- CHf₂N₃Ti₂ (P4/mmm), Vac_N (q = 0) defect (next to 4 Hf and 2 Ti), 32-atom cell, from the pure elements: PET-MAD-S 1.6 (machine-learned potential) formation energy 3.48 eV
- AuAsTe (P-1), neutral H interstitial, 30-atom cell, from the pure elements: LDA (remark: doubtful: it includes the strain energy of another functional's geometry) formation energy 0.22 eV
- Sr2MgAu4Si3 (P-4m2), neutral Au interstitial, 40-atom cell, from the pure elements: MS-B86bl (remark: doubtful: it includes the strain energy of another functional's geometry) formation energy 1.71 eV
- HfMgPdPt (F-43m), Pt_Mg (q = 0) defect, 32-atom cell, from the pure elements: LDA (remark: doubtful: it includes the strain energy of another functional's geometry) formation energy 0.29 eV